Relaxed structures from a DFT study of interstitial Ga at the 90° Shockley partial in Si (Fd-3m)

They can include metastable forms and reference structures, such as a clean host or a free molecule. Learned potentials proposed many of the starting structures, and made any amorphous part.

The defect in the dipole's cell (GaSi576, charge +1), relaxed in r2SCAN:
577
Lattice="18.8433 -18.9121 -0.0004 21.0148 18.9121 -0.0003 0 0 15.3992" pbc="T T T"
Si 16.465 -12.983 0.049
Si 23.085 -12.993 0.046
Si 18.68 -12.198 0.042
Si 25.258 -12.161 0.037
Si 11.941 -9.826 0.034
Si 14.18 -9.035 0.001
Si 9.706 -5.783 0.049
Si 30.788 3.474 0.022
Si 30.736 5.87 0.034
Si 32.975 6.694 0.048
Si 26.256 9.061 0.002
Si 21.786 9.852 -0.002
Si 28.494 9.866 0.034
Si 15.172 12.166 0.035
Si 21.755 12.212 0.042
Si 17.345 12.998 0.044
Si 21.012 -16.152 0.106
Si 16.579 -15.342 0.091
Si 7.475 -6.648 0.054
Si 9.695 -3.368 0.07
Si 31.794 -2.924 0.125
Si 5.067 -2.747 0.113
Si 35.389 2.76 0.093
Si 8.648 2.897 0.13
Si 4.344 3.567 0.105
Si 23.969 12.999 0.051
Si 17.249 15.349 0.099
Si 23.872 15.359 0.097
Si 19.424 16.161 0.104
Si 37.959 -0.393 0.191
Si 2.483 0.403 0.198
Si 35.705 0.404 0.248
Si 4.739 -0.392 0.266
Si 31.344 -0.652 0.521
Si 9.09 0.619 0.536
Si 28.991 -0.725 1.394
Si 11.359 0.628 1.424
Si 15.74 -0.395 1.688
Si 22.394 -0.389 1.749
Si 24.652 0.4 1.692
Si 26.359 -5.943 1.843
Si 26.4 -3.608 1.804
Si 13.148 -3.47 1.824
Si 19.894 -3.541 1.824
Si 28.631 -2.999 1.796
Si 15.448 -2.74 1.817
Si 22.129 -2.739 1.814
Si 18 0.396 1.75
Si 18.282 2.744 1.812
Si 24.959 2.745 1.819
Si 11.776 2.909 1.784
Si 27.257 3.494 1.823
Si 13.991 3.595 1.8
Si 20.518 3.551 1.824
Si 14.054 5.933 1.841
Si 15.304 -9.823 1.931
Si 21.945 -9.849 1.918
Si 28.521 -9.8 1.864
Si 17.535 -9.047 1.919
Si 24.141 -9.047 1.907
Si 30.741 -6.793 1.859
Si 17.561 -6.686 1.875
Si 24.154 -6.705 1.865
Si 19.792 -5.9 1.866
Si 13.086 -5.849 1.88
Ga 29.776 1.607 1.881
Si 20.629 5.91 1.865
Si 27.344 5.876 1.882
Si 16.259 6.703 1.864
Si 22.862 6.703 1.875
Si 9.688 6.796 1.86
Si 16.282 9.046 1.906
Si 22.898 9.066 1.918
Si 11.906 9.803 1.864
Si 25.129 9.85 1.931
Si 18.478 9.853 1.917
Si 17.704 -16.142 2.029
Si 19.9 -15.349 2.023
Si 13.113 -12.98 1.983
Si 19.789 -12.994 1.974
Si 15.34 -12.191 1.97
Si 21.986 -12.201 1.965
Si 10.819 -9.015 1.961
Si 10.828 -6.612 1.963
Si 32.921 -5.991 1.969
Si 6.318 -5.883 1.985
Si 32.87 -3.66 2.046
Si 6.245 -3.511 2.025
Si 34.998 -2.767 2.034
Si 8.466 -2.647 2.032
Si 32.051 2.741 2.042
Si 5.441 2.768 2.041
Si 34.285 3.569 2.021
Si 7.569 3.66 2.042
Si 7.509 5.991 1.969
Si 29.602 6.649 1.961
Si 29.611 9.05 1.961
Si 18.443 12.207 1.964
Si 25.107 12.22 1.971
Si 20.64 13.003 1.973
Si 20.537 15.358 2.022
Si 22.733 16.152 2.03
Si 1.414 -0.4 2.117
Si 39.021 0.41 2.115
Si 34.648 -0.418 2.194
Si 5.806 0.422 2.214
Si 8.086 -0.31 2.395
Si 32.367 0.335 2.37
Si 12.372 -0.303 3.419
Si 27.914 0.23 3.46
Si 25.643 -0.435 3.622
Si 14.665 0.406 3.589
Si 23.176 -3.55 3.746
Si 16.549 -3.537 3.749
Si 18.81 -2.751 3.746
Si 25.394 -2.775 3.728
Si 12.024 -2.644 3.741
Si 19.073 -0.4 3.682
Si 21.327 0.409 3.683
Si 14.997 2.749 3.717
Si 21.602 2.759 3.745
Si 17.218 3.54 3.741
Si 10.774 3.757 3.734
Si 18.639 -9.842 3.85
Si 25.226 -9.827 3.837
Si 20.853 -9.054 3.839
Si 27.423 -9.053 3.791
Si 14.2 -6.66 3.81
Si 20.876 -6.698 3.797
Si 27.423 -6.733 3.773
Si 29.647 -6.069 3.777
Si 16.454 -5.899 3.795
Si 23.088 -5.902 3.787
Si 29.662 -3.766 3.755
Si 28.363 2.648 3.773
Si 23.863 3.552 3.75
Si 17.324 5.896 3.783
Si 23.969 5.914 3.795
Si 10.781 6.062 3.773
Si 13 6.737 3.771
Si 19.538 6.7 3.795
Si 26.223 6.68 3.811
Si 13.004 9.056 3.791
Si 19.571 9.058 3.837
Si 15.2 9.831 3.837
Si 21.786 9.852 3.848
Si 16.464 -12.984 3.904
Si 23.085 -12.993 3.897
Si 18.678 -12.2 3.894
Si 25.258 -12.16 3.888
Si 11.937 -9.833 3.885
Si 14.177 -9.039 3.852
Si 7.475 -6.649 3.905
Si 9.706 -5.783 3.9
Si 9.695 -3.368 3.921
Si 30.73 5.84 3.904
Si 32.967 6.683 3.906
Si 26.256 9.062 3.852
Si 28.494 9.866 3.886
Si 15.172 12.164 3.889
Si 21.755 12.212 3.892
Si 17.344 13 3.895
Si 23.969 12.999 3.901
Si 23.872 15.359 3.947
Si 21.012 -16.152 3.957
Si 16.578 -15.343 3.951
Si 31.778 -2.873 3.967
Si 5.067 -2.747 3.963
Si 37.949 -0.395 4.045
Si 2.483 0.403 4.049
Si 35.388 2.759 3.976
Si 8.649 2.897 3.979
Si 30.754 3.435 3.957
Si 4.344 3.567 3.955
Si 17.248 15.352 3.954
Si 19.423 16.161 3.956
Si 4.74 -0.392 4.115
Si 35.69 0.401 4.108
Si 31.325 -0.586 4.363
Si 9.09 0.619 4.386
Si 29.052 -0.628 5.273
Si 11.359 0.628 5.274
Si 15.739 -0.396 5.539
Si 28.646 -2.91 5.642
Si 22.378 -0.39 5.613
Si 18 0.395 5.601
Si 24.627 0.404 5.571
Si 11.776 2.909 5.633
Si 28.521 -9.8 5.714
Si 30.741 -6.797 5.713
Si 17.557 -6.691 5.726
Si 24.162 -6.697 5.716
Si 13.085 -5.851 5.731
Si 19.789 -5.903 5.717
Si 26.369 -5.931 5.695
Si 26.428 -3.593 5.657
Si 13.147 -3.471 5.674
Si 19.891 -3.544 5.677
Si 15.447 -2.741 5.668
Si 22.124 -2.741 5.668
Si 18.282 2.744 5.662
Si 24.945 2.746 5.675
Si 27.239 3.488 5.716
Si 13.991 3.595 5.65
Si 20.518 3.551 5.675
Si 14.054 5.933 5.691
Si 20.63 5.91 5.715
Si 27.338 5.87 5.73
Si 16.259 6.702 5.714
Si 22.862 6.703 5.726
Si 9.688 6.796 5.709
Si 11.906 9.801 5.715
Si 13.1 -13.008 5.837
Si 19.791 -12.993 5.825
Si 15.327 -12.203 5.822
Si 21.988 -12.199 5.816
Si 15.297 -9.833 5.782
Si 21.948 -9.845 5.769
Si 17.529 -9.053 5.769
Si 10.816 -9.019 5.812
Si 24.144 -9.041 5.758
Si 10.828 -6.615 5.813
Si 32.915 -5.977 5.812
Si 6.318 -5.883 5.836
Si 7.51 5.991 5.819
Si 29.595 6.642 5.819
Si 16.283 9.046 5.756
Si 29.609 9.045 5.813
Si 22.898 9.065 5.768
Si 25.129 9.849 5.781
Si 18.478 9.854 5.767
Si 18.443 12.208 5.814
Si 25.107 12.22 5.82
Si 20.64 13.003 5.823
Si 17.707 -16.141 5.884
Si 19.902 -15.348 5.875
Si 32.856 -3.642 5.884
Si 6.245 -3.511 5.875
Si 34.989 -2.759 5.886
Si 8.466 -2.647 5.882
Si 31.98 2.664 5.896
Si 5.441 2.768 5.891
Si 34.198 3.533 5.875
Si 7.57 3.66 5.892
Si 20.536 15.359 5.873
Si 22.733 16.152 5.88
Si 1.412 -0.4 5.966
Si 39.019 0.41 5.964
Si 34.618 -0.412 6.055
Si 5.806 0.422 6.064
Si 8.086 -0.31 6.245
Si 32.335 0.321 6.235
Si 12.372 -0.304 7.268
Si 28.036 0.31 7.267
Si 25.741 -0.401 7.446
Si 14.665 0.405 7.439
Si 19.067 -0.401 7.537
Si 21.316 0.409 7.543
Si 27.424 -9.053 7.642
Si 20.883 -6.691 7.646
Si 27.425 -6.734 7.623
Si 29.644 -6.059 7.623
Si 16.451 -5.901 7.646
Si 23.097 -5.89 7.636
Si 29.653 -3.755 7.59
Si 16.547 -3.539 7.6
Si 23.197 -3.534 7.594
Si 18.807 -2.752 7.598
Si 25.419 -2.744 7.572
Si 12.024 -2.645 7.591
Si 28.402 2.648 7.599
Si 14.997 2.748 7.567
Si 21.597 2.759 7.599
Si 17.218 3.539 7.591
Si 23.856 3.551 7.608
Si 10.775 3.757 7.584
Si 17.324 5.895 7.633
Si 23.968 5.913 7.646
Si 10.781 6.062 7.622
Si 13 6.737 7.621
Si 19.538 6.7 7.644
Si 13.004 9.056 7.642
Si 23.086 -12.993 7.747
Si 18.677 -12.2 7.743
Si 25.258 -12.16 7.738
Si 11.932 -9.844 7.735
Si 18.641 -9.841 7.699
Si 25.227 -9.827 7.687
Si 14.171 -9.045 7.702
Si 20.855 -9.049 7.688
Si 14.197 -6.665 7.66
Si 9.706 -5.784 7.75
Si 30.722 5.803 7.749
Si 26.223 6.678 7.662
Si 19.571 9.059 7.686
Si 26.255 9.06 7.701
Si 15.198 9.837 7.683
Si 21.785 9.852 7.698
Si 28.493 9.864 7.737
Si 15.169 12.172 7.732
Si 21.754 12.212 7.741
Si 17.342 13.002 7.744
Si 21.014 -16.152 7.807
Si 16.564 -15.346 7.797
Si 16.462 -12.986 7.752
Si 7.475 -6.65 7.755
Si 9.695 -3.369 7.77
Si 31.777 -2.886 7.825
Si 5.067 -2.746 7.812
Si 35.368 2.76 7.813
Si 8.649 2.897 7.829
Si 30.73 3.388 7.772
Si 4.346 3.568 7.805
Si 32.953 6.67 7.754
Si 23.969 13 7.751
Si 17.244 15.354 7.802
Si 23.872 15.359 7.797
Si 19.42 16.162 7.804
Si 37.946 -0.393 7.894
Si 2.482 0.403 7.898
Si 4.739 -0.392 7.965
Si 35.688 0.403 7.956
Si 31.328 -0.608 8.227
Si 9.09 0.619 8.235
Si 29.058 -0.622 9.119
Si 11.359 0.628 9.123
Si 15.736 -0.396 9.39
Si 24.669 0.404 9.394
Si 26.369 -5.927 9.542
Si 26.43 -3.589 9.503
Si 13.146 -3.472 9.524
Si 19.897 -3.542 9.525
Si 28.645 -2.904 9.485
Si 15.445 -2.741 9.518
Si 22.133 -2.737 9.515
Si 22.407 -0.388 9.452
Si 17.996 0.396 9.454
Si 18.279 2.744 9.514
Si 24.97 2.748 9.518
Si 11.777 2.909 9.483
Si 27.27 3.485 9.523
Si 13.991 3.594 9.5
Si 20.514 3.552 9.526
Si 14.055 5.932 9.54
Si 15.297 -9.835 9.631
Si 21.949 -9.845 9.618
Si 28.522 -9.8 9.564
Si 17.529 -9.053 9.618
Si 24.144 -9.039 9.607
Si 30.74 -6.791 9.559
Si 17.559 -6.691 9.575
Si 24.164 -6.696 9.565
Si 13.084 -5.852 9.58
Si 19.792 -5.901 9.566
Si 20.628 5.911 9.565
Si 27.341 5.865 9.579
Si 16.259 6.704 9.562
Si 22.861 6.703 9.576
Si 9.688 6.796 9.559
Si 16.282 9.048 9.603
Si 22.897 9.066 9.618
Si 11.905 9.805 9.564
Si 18.478 9.854 9.616
Si 25.128 9.85 9.63
Si 17.704 -16.142 9.728
Si 19.9 -15.348 9.722
Si 13.097 -13.012 9.683
Si 19.791 -12.993 9.673
Si 15.324 -12.206 9.67
Si 21.988 -12.198 9.665
Si 10.815 -9.02 9.661
Si 10.827 -6.616 9.662
Si 32.917 -5.983 9.664
Si 6.317 -5.881 9.684
Si 32.86 -3.651 9.736
Si 6.245 -3.51 9.723
Si 34.988 -2.759 9.736
Si 8.466 -2.647 9.731
Si 31.965 2.661 9.729
Si 5.443 2.768 9.74
Si 34.186 3.528 9.721
Si 7.571 3.66 9.742
Si 7.51 5.991 9.668
Si 29.597 6.635 9.66
Si 29.611 9.04 9.66
Si 18.442 12.208 9.662
Si 25.107 12.221 9.669
Si 20.639 13.003 9.672
Si 20.535 15.359 9.721
Si 22.732 16.152 9.729
Si 1.411 -0.4 9.816
Si 39.017 0.41 9.813
Si 34.622 -0.412 9.905
Si 5.807 0.422 9.913
Si 8.086 -0.31 10.094
Si 32.342 0.323 10.082
Si 12.37 -0.303 11.119
Si 28.041 0.312 11.113
Si 25.747 -0.399 11.292
Si 14.663 0.406 11.289
Si 29.651 -3.751 11.434
Si 16.549 -3.538 11.448
Si 23.2 -3.532 11.443
Si 18.81 -2.751 11.445
Si 25.423 -2.742 11.419
Si 12.023 -2.644 11.441
Si 19.076 -0.4 11.382
Si 21.331 0.409 11.382
Si 14.995 2.749 11.418
Si 28.405 2.652 11.432
Si 21.604 2.759 11.445
Si 17.217 3.541 11.442
Si 23.864 3.551 11.445
Si 10.775 3.757 11.434
Si 18.641 -9.84 11.548
Si 25.227 -9.826 11.536
Si 27.424 -9.052 11.49
Si 20.856 -9.048 11.537
Si 14.198 -6.664 11.509
Si 20.884 -6.69 11.495
Si 27.425 -6.732 11.471
Si 29.644 -6.056 11.471
Si 16.453 -5.9 11.495
Si 23.098 -5.888 11.484
Si 17.323 5.897 11.483
Si 23.97 5.914 11.494
Si 10.781 6.061 11.472
Si 13 6.736 11.469
Si 19.537 6.701 11.494
Si 26.223 6.683 11.505
Si 13.004 9.055 11.489
Si 19.571 9.059 11.536
Si 26.255 9.063 11.55
Si 15.2 9.831 11.533
Si 21.786 9.852 11.548
Si 16.567 -15.346 11.643
Si 16.463 -12.986 11.599
Si 23.087 -12.992 11.596
Si 18.677 -12.2 11.592
Si 25.259 -12.159 11.587
Si 11.933 -9.842 11.584
Si 14.172 -9.044 11.551
Si 7.474 -6.647 11.602
Si 9.706 -5.783 11.598
Si 9.695 -3.368 11.62
Si 30.732 3.387 11.614
Si 30.724 5.804 11.595
Si 32.954 6.671 11.601
Si 28.493 9.869 11.58
Si 15.172 12.164 11.581
Si 21.755 12.212 11.591
Si 17.344 13.001 11.593
Si 23.969 12.999 11.601
Si 17.245 15.353 11.65
Si 23.872 15.359 11.646
Si 21.014 -16.152 11.654
Si 31.778 -2.889 11.673
Si 5.067 -2.747 11.662
Si 37.948 -0.393 11.745
Si 2.484 0.403 11.746
Si 35.372 2.759 11.653
Si 8.649 2.897 11.679
Si 4.346 3.568 11.654
Si 19.421 16.161 11.654
Si 4.74 -0.392 11.814
Si 35.69 0.403 11.806
Si 31.338 -0.61 12.072
Si 9.089 0.619 12.085
Si 29.066 -0.626 12.96
Si 11.358 0.628 12.974
Si 15.739 -0.395 13.237
Si 24.665 0.404 13.237
Si 28.647 -2.905 13.335
Si 22.404 -0.388 13.3
Si 18 0.396 13.298
Si 11.776 2.909 13.334
Si 27.255 3.501 13.337
Si 28.521 -9.801 13.413
Si 30.741 -6.797 13.403
Si 17.559 -6.689 13.424
Si 24.163 -6.695 13.414
Si 19.792 -5.9 13.415
Si 26.37 -5.928 13.391
Si 13.086 -5.849 13.429
Si 26.431 -3.589 13.351
Si 13.147 -3.47 13.373
Si 19.896 -3.542 13.374
Si 15.447 -2.74 13.366
Si 22.132 -2.737 13.362
Si 18.283 2.745 13.362
Si 24.961 2.749 13.366
Si 13.99 3.595 13.351
Si 20.519 3.552 13.373
Si 14.054 5.933 13.391
Si 20.63 5.91 13.414
Si 27.34 5.879 13.427
Si 16.259 6.703 13.413
Si 22.863 6.702 13.425
Si 9.687 6.796 13.409
Si 11.906 9.8 13.411
Si 13.101 -13.008 13.528
Si 19.792 -12.992 13.522
Si 15.328 -12.204 13.517
Si 21.989 -12.198 13.514
Si 15.299 -9.833 13.479
Si 21.949 -9.844 13.467
Si 17.53 -9.052 13.467
Si 10.818 -9.015 13.508
Si 24.145 -9.039 13.456
Si 10.828 -6.613 13.511
Si 32.919 -5.992 13.512
Si 6.318 -5.883 13.534
Si 7.509 5.99 13.518
Si 29.595 6.654 13.495
Si 16.282 9.047 13.455
Si 22.898 9.065 13.468
Si 29.609 9.054 13.505
Si 25.129 9.849 13.481
Si 18.478 9.853 13.466
Si 18.443 12.207 13.511
Si 25.107 12.22 13.52
Si 20.64 13.003 13.522
Si 17.709 -16.141 13.573
Si 19.903 -15.347 13.57
Si 32.866 -3.662 13.576
Si 6.244 -3.511 13.574
Si 34.992 -2.761 13.586
Si 8.465 -2.647 13.581
Si 31.987 2.654 13.56
Si 5.441 2.768 13.59
Si 34.202 3.531 13.563
Si 7.569 3.659 13.592
Si 20.537 15.358 13.57
Si 22.734 16.152 13.578
Si 1.416 -0.4 13.664
Si 39.025 0.411 13.66
Si 34.626 -0.414 13.755
Si 5.805 0.421 13.763
Si 8.085 -0.311 13.945
Si 32.342 0.313 13.936
Si 28.024 0.306 14.943
Si 12.372 -0.303 14.968
Si 25.731 -0.399 15.142
Si 14.665 0.406 15.138
Si 19.073 -0.399 15.229
Si 21.326 0.409 15.229
Si 27.423 -9.055 15.34
Si 20.883 -6.691 15.344
Si 27.422 -6.735 15.32
Si 29.646 -6.071 15.317
Si 16.455 -5.897 15.344
Si 23.097 -5.89 15.334
Si 29.659 -3.767 15.276
Si 16.55 -3.536 15.297
Si 23.195 -3.534 15.292
Si 18.81 -2.75 15.294
Si 25.418 -2.745 15.265
Si 12.024 -2.644 15.29
Si 14.997 2.749 15.266
Si 28.402 2.684 15.261
Si 21.603 2.759 15.295
Si 17.218 3.54 15.29
Si 23.865 3.551 15.297
Si 10.774 3.757 15.284
Si 17.324 5.896 15.333
Si 23.97 5.913 15.345
Si 10.781 6.062 15.322
Si 13 6.737 15.32
Si 19.538 6.7 15.344
Si 13.004 9.057 15.34
Si 18.642 -9.839 15.397
Si 25.226 -9.828 15.385
Si 20.856 -9.049 15.387
Si 14.201 -6.657 15.358
Si 26.224 6.679 15.359
Si 19.571 9.058 15.386
Si 15.2 9.833 15.385
